DFT results

LiCdBO$_{3}$ (P$\bar{1}$) was studied in r²SCAN, where its rms displacement along one axis at 0 K (Li) equals 0.079 Å, its rms displacement along one axis at 0 K (Cd) equals 0.040 Å, its rms displacement along one axis at 0 K (B) equals 0.053 Å and its rms displacement along one axis at 0 K (O) equals 0.059 Å.

TiFeIrAl (F$\bar{4}$3m) was studied in r²SCAN, where its rms displacement along one axis at 0 K (Ti) equals 0.037 Å, its rms displacement along one axis at 0 K (Fe) equals 0.037 Å, its rms displacement along one axis at 0 K (Ir) equals 0.025 Å and its rms displacement along one axis at 0 K (Al) equals 0.045 Å.

Within r²SCAN, ScIr3B4 (P63/m) is found to have a rms displacement along one axis at 0 K (Sc) of 0.040 Å, a rms displacement along one axis at 0 K (Ir) of 0.026 Å and a rms displacement along one axis at 0 K (B) of 0.058 Å.

AgIn$_{3}$P$_{2}$Se$_{2}$ (P$\bar{4}$m2) was studied in r2SCAN+rVV10, where its rms displacement along one axis at 0 K (Ag) equals 0.059 Å, its rms displacement along one axis at 0 K (In) equals 0.042 Å, its rms displacement along one axis at 0 K (P) equals 0.050 Å and its rms displacement along one axis at 0 K (Se) equals 0.047 Å.

Within r²SCAN, Sr$_{5}$(AsO$_{4}$)$_{3}$F (P6$_{3}$/m) is found to have a rms displacement along one axis at 0 K (Sr) of 0.042 Å, a rms displacement along one axis at 0 K (As) of 0.036 Å, a rms displacement along one axis at 0 K (O) of 0.065 Å and a rms displacement along one axis at 0 K (F) of 0.074 Å.

Within r2SCAN+rVV10, MnS$_{2}$ (P$\bar{3}$m1) is found to have a rms displacement along one axis at 0 K (Mn) of 0.043 Å and a rms displacement along one axis at 0 K (S) of 0.049 Å.

Within r²SCAN, Dy$_{2}$O$_{3}$ (P$\bar{3}$m1) is found to have a rms displacement along one axis at 0 K (Dy) of 0.030 Å and a rms displacement along one axis at 0 K (O) of 0.056 Å.

Within r²SCAN, CaCuMg$_{14}$O$_{16}$ (Pmmm) is found to have a rms displacement along one axis at 0 K (Ca) of 0.040 Å, a rms displacement along one axis at 0 K (Cu) of 0.038 Å, a rms displacement along one axis at 0 K (Mg) of 0.048 Å and a rms displacement along one axis at 0 K (O) of 0.052 Å.